First-principles data

CaSiN₂(110) surface (space group I4̄2d), 5.5 Å film | HSE06 | average nearest-neighbor distance ⟨dNN⟩: 1.866 Å | geometric slab thickness excluding atomic radii: 4.360 Å | shortest interatomic distance: 1.636 Å
Sn₃Si₃N₈ (space group Imm2) | rev-vdW-DF2 | electron effective mass: 0.28 m₀
WRuCo₂ (space group P4/mmm), neutral W_Ru center, 32-atom cell, from the pure elements | SevenNet-0 (machine-learned potential) | defect formation energy: 0.31 eV
Sr₂CuSi (space group R3m), Na_Sr center (site 2 of 2), 1 in 26 | PBEsol | ΔE_sub: 0.87 eV
NbRhCuIn(110) surface (space group F4̄3m), 6.7 Å film | BLYP (remark: doubtful: it includes the strain energy of another functional's geometry) | surface energy per unit area: 1.12 J/m²
Rh₄NiZn(010) surface (space group C2/m), 11.8 Å film | r2SCAN+rVV10 | electron work function: 4.33 eV
Sc₂PAs (space group P4/mmm), Sb_As center, 1 in 8 | r2SCAN+rVV10 | ΔE_sub: 1.52 eV
In₃Ga₃P₂As₄ (space group P3m1), neutral Vac_Ga center (site 2 of 3), 48-atom cell | HSE06 | theoretical gap between the highest occupied and lowest unoccupied levels: 0.000 eV
La₂Cu₂O₅(010) surface (space group Pbam), 15.6 Å film | r²SCAN | electron work function: 4.03 eV
D019 WIr3 (space group P63/mmc), Ni substituting for W, 1 in 6 | OFR2 | near-Fermi-level density of states (DOS, window half-width ≈ 0.4 eV): 0.665 states/eV per atom | degree of spin polarisation around EF: -9.29 % | cell spin magnetic moment: 1.55 μB | highest spin magnetic moment among all atomic sites: 0.783 μB
Ti3Ta2C4 (space group C2/m), (001) surface, 13.0 Å film | r2SCAN+SOC (remark: doubtful: it includes the strain energy of another functional's geometry) | surface energy per unit area: 2.69 J/m²
TaW2Mo (space group Fm-3m), (110) surface, 4.5 Å film | HSE06 | theoretical bandgap energy: 0.00 eV
Mg₅LaY₂(100) surface (space group I4/mmm), 7.9 Å film | HSE06 | theoretical bandgap energy: 0.00 eV
Ag₃PTe₄(100) surface (space group Pmn2₁), 17.3 Å film | r²SCAN | surface energy per unit area: 0.23 J/m²
B2 NiAl (space group Pm3̄m), Ag_Ni center, 1 in 16 | HSE06 | near-Fermi-level density of states (DOS, window half-width ≈ 0.4 eV): 0.307 states/eV per atom
BaYPt₂(110) surface (space group P4/mmm), 10.1 Å film | HSE12 (remark: doubtful) | near-Fermi-level density of states (DOS, window half-width ≈ 0.2 eV): 0.384 states/eV per atom